Simulation summary

At the PBEsol level, CuAu-ordered copper aluminium disulphide shows a lowest ω_opt(Γ) (< 0 if imaginary) of 99.56 cm⁻¹, a lattice thermal conductivity at 300 K, averaged over x, y and z of 11.46 W/m-K, an in-plane (⊥ c) lattice thermal conductivity at 300 K of 12.52 W/m-K and an average lattice thermal conductivity of the isotopically pure crystal at 300 K of 11.56 W/m-K.
At the PBEsol level, Mn4Al3GaGe4 (I4mm, #107) shows a lowest ω_opt(Γ) (< 0 if imaginary) of 82.61 cm⁻¹.